| crystal | case | functional | remark | result |
|---|---|---|---|---|
| Ag_Ni in FM Ni(111) (site depth 2.0 Å) | - | rev-vdW-DF2 | this method missed its lab check on pure metals | substitution energy of Ag for Ni relative to solid Ag and ferromagnetic bulk Ni 1.19 eV; segregation energy ΔE_seg referenced to a like site 4.0 Å beneath the surface (negative values favour this site) 0.02 eV |
| c-BN | Ti replacing B (TiB), minimum-energy configuration at every charge state | DD-r²SCAN | not checked against measurements | one third of the trace of the isotropic elastic dipole tensor, Tr(P)/3, in the -1 charge state with the Fermi energy at the valence-band edge (positive if the defect expands the lattice) 34.4 eV |